bare (111) face of copper, RuO4 adsorbed on a full inhibitor layer of pyrrole (bound by pyrrole → C4H4N* + ½ H2; 4.0 per nm²), supercell area of 1.48 nm² by r2SCAN+rVV10 → shortest distance from the molecule's O to the surface's Cu 1.94 Å, height of the precursor's Ru relative to the undisturbed layer's topmost non-H atom -1.7 Å, Bader charge of the adsorbate -2.06 e
Cu2O(100) slab with 5.6 bridge-bonded OH per nm² (native Cu oxide model), RuO4 adsorbed, supercell area of 1.43 nm² by r2SCAN+rVV10 (remark: an electron probably moves on adsorption) → shortest distance from the molecule's O to the surface's Cu 1.99 Å, shortest distance from the molecule's O to the surface's H 1.84 Å, max. Δd/d0 of the molecule's Ru-O bonds on adsorption 7 %, Bader charge of the adsorbate -1.41 e